- bare monoclinic HfO2(-111), band of the antisymmetric Mo-Cl stretch of Cl bonded to Hf and Mo (mixed with the skeletal bend at Mo bonded to four Cl and two O; one mode per cell) at the reacting site after the step MoCl5 → MoCl4* + Cl*, 1.3 nm² cell: r²SCAN+rVV10 (remark: the product may have lower forms) d_avg of the bonds involved in the stretching mode 2.407 Å, Cartesian force constant of the bonded pair projected onto the bond axis 5.8 eV/Å²
- (101) surface of α-cristobalite SiO₂ with 4.9 Q³ silanols/nm², band of the O-H stretch of hydrogen-bonded OH bonded to Hf and Si (one mode per cell) at the reacting site before the step O-HfBr3* + NH3 → O-HfBr2(NH2)* + HBr (earlier: HfBr4 binds at O-H and loses Br as HBr), 1.6 nm² per periodic cell: r²SCAN+rVV10 d_avg of the bonds involved in the stretching mode 0.979 Å, Cartesian force constant of the bonded pair projected onto the bond axis 42.4 eV/Å², hydrogen-bonding distance r(H···O) 2.11 Å
- otherwise Cl-terminated Si(001)-2×1, band of the Si-Cl stretch of Cl bonded to Si (one mode per cell) at the reacting site after the step SiHCl3(g) → SiHCl2* + Cl* (at the two atoms of one dimer (bare Si and bare Si)), 2.4 nm² per periodic cell: rev-vdW-DF2 (remark: the product may have lower forms) d_avg of the bonds involved in the stretching mode 2.080 Å
- β-Si3N4(0001) with 6.0 OH and 6.0 NH per nm², band of the Si-O stretch of OH bonded to Si (the higher in wavenumber of 2 such; one mode per cell), 1.5 nm² cell: rev-vdW-DF2 d_avg of the bonds involved in the stretching mode 1.645 Å
- amorphous InGaZnO₄ with 6.9 OH/nm², band of the Ga-O stretch of OH bonded to two Ga (the higher in wavenumber of 2 such; one mode per cell) at the reacting site after the step O-GaMe2* + H2O → O-GaMe(OH)* + CH4 (earlier: GaMe3 binds at O-H and loses Me as CH4), 1.2 nm² per periodic cell: DFT (PBEsol) (remark: one small patch, and a learned potential made the glass; the product may have lower forms) d_avg of the bonds involved in the stretching mode 1.918 Å